{"formula": "α-cristobalite SiO2(101) with 4.9 single silanols per nm²", "case": "Sn atom (in C4H14N3Sn; bonded to 3 N, and to O of the surface) of the adsorbed product of the step O-Sn(NMe2)3* + NH3 → O-Sn(NH2)(NMe2)2* + HNMe2 (earlier: Sn(NMe2)4 binds at O-H and loses NMe2 as HNMe2), coverage 0.61 per nm²", "xc": "PBEsol ΔSCF on r2SCAN+rVV10 geometries", "remark": "not checked against measurements; the product may have lower forms", "core-level Sn 3d5/2 binding-energy shift (relative to Sn bonded to 4 N in gaseous Sn(NMe2)4) [eV]": 1.20}